Simulation summary

The band of the O-H stretch of OH bonded to Hf and Si (one mode per cell) at the reacting site before the step Hf-O-H* + GaMe3 → Hf-O-GaMe2* + CH4 (earlier: HfCl4 binds at O-H and loses Cl as HCl, then H2O replaces the grafted group's Cl with OH, releasing HCl (three times)) on low-cristobalite SiO2(101) (single-silanol coverage: 4.9 nm⁻²) (cell area 1.6 nm²) was studied in rev-vdW-DF2 (remark: such values missed their lab check in r2SCAN+rVV10), where its harmonic normal-mode frequency equals 3574 cm^-1.